| crystal | symmetry | theory | result | measured |
|---|---|---|---|---|
| K2BiCPO7 | P21/m | optB88-vdW | average electron effective mass 1.06 m₀ | - |
| Al3P2As | P3m1 | r2SCAN | hole conductivity effective mass (directional harmonic mean) 0.331 m₀ | - |
| Ag<sub>5</sub>In<sub>4</sub>Sn | Cm | PBEsol | volume 20.8 Å^3/atom | - |
| Co<sub>2</sub>Si | P-62m | MACE-MPA-0 (machine-learned potential) | ΔE<sub>f</sub> -0.35 eV/atom | Co2Si (Pnma): formation enthalpy = -117.2 kJ/mol (298 K) |